Simulation summary

We ran r2SCAN+rVV10 on single Zn atom on free-standing monolayer 1H-WSe2 with one Se of the top layer substituted by O (remark: not checked against measurements) and found that its E_b(top→bottom) through the sheet, referenced to the landing site is 4.09 eV and its E_a for penetration of the sheet from below, from the landing site is 3.88 eV.
We ran r2SCAN+rVV10 on one Pb atom on free-standing monolayer 1T-TiS2 with two S vacancies, one in each face and as close as they can be (remark: not checked against measurements; the empty opening is metastable) and found that its energy barrier for passing through the monolayer from the landing site is 1.59 eV.
When one H atom on free-standing monolayer 1H-MoS2 with two S vacancies, one in each face and as close as they can be is calculated with rev-vdW-DF2 on r2SCAN+rVV10 geometries (remark: r2SCAN+rVV10 missed the one such barrier measured; only between two bound sites, not for getting free; leaving the opening costs more; partly strain, at r2SCAN+rVV10's lattice constant), the energy barrier for passing through the sheet from the landing site is 0.34 eV.
When single K atom on freestanding monolayer 1H-MoSe2 with one Mo and three adjacent Se atoms removed from the upper face is calculated with rev-vdW-DF2 on r2SCAN+rVV10 geometries (remark: not checked against measurements), the E_b(top→bottom) through the sheet, referenced to the landing site is 2.55 eV and the E_a for penetration of the sheet from below, from the landing site is 2.46 eV.
We ran r2SCAN+rVV10 on single Nb atom on suspended single-layer InSe with one V_Se in the top face (remark: not checked against measurements; a trap on the path costs more to leave; from below, a trap on the path costs more to leave; the highest hop lies on one face, not in the crossing; assumes that the spin changes freely) and found that its E_b(top→bottom) through the sheet, referenced to the landing site is 1.57 eV and its E_a for penetration of the sheet from below, from the landing site is 0.63 eV.
When atomic fluorine (one atom) on free-standing perfect graphene is calculated with HSE06-D3(BJ) on r2SCAN+rVV10 geometries (remark: r2SCAN+rVV10 missed the one such barrier measured; bonds of the sheet break open; the atom probably desorbs more easily than it passes; partly strain, at r2SCAN+rVV10's lattice constant), the energy barrier for passing through the sheet from the landing site is 9.41 eV.
When one H atom on free-standing graphene with a trivacancy is calculated with r2SCAN+rVV10 (remark: r2SCAN+rVV10 missed the one such barrier measured; the atom falls into the opening, which then holds it; leaving the opening costs more), the energy barrier for passing through the sheet from the landing site is 0.00 eV.
We ran r2SCAN+rVV10 on one Mg atom on free-standing monolayer 1T-HfSe2 with two Se vacancies, one in each face and as close as they can be (remark: not checked against measurements; the empty opening is metastable) and found that its energy barrier for passing through the monolayer from the landing site is 1.22 eV.
When 1T-HfSe2 monolayer, free-standing, with adjacent upper-face and lower-face Se vacancies at minimum separation and one Sn atom is calculated with r2SCAN+rVV10 (remark: not checked against measurements; may not be converged; the empty opening is metastable; assumes that the spin changes freely; leaving the opening costs more), the energy barrier for passing through the monolayer from the landing site is 0.26 eV and the penetration barrier through the sheet from the most stable site is 0.41 eV.
We ran HSE06+rVV10 on r2SCAN+rVV10 geometries on one Sc atom on free-standing pristine monolayer 1T-HfS2 (remark: not checked against measurements; assumes that the spin changes freely) and found that its energy barrier for passing through the monolayer from the landing site is 3.27 eV.
We ran HSE06+rVV10 on r2SCAN+rVV10 geometries on Ca single atom + V_Te(top) in free-standing 1H-MoTe2 monolayer (remark: not checked against measurements; assumes that the spin changes freely) and found that its E_b(top→bottom) through the sheet, referenced to the landing site is 3.78 eV and its E_a for penetration of the sheet from below, from the landing site is 1.91 eV.
When one Cr adatom on free-standing monolayer 1H-MoS2 with two S vacancies, one per face at the closest possible separation, under 6% biaxial tensile strain is calculated with HSE06+rVV10 on r2SCAN+rVV10 geometries (remark: not checked against measurements; assumes that the spin changes freely; leaving the opening costs more), the energy barrier for passing through the monolayer from the landing site is 0.64 eV.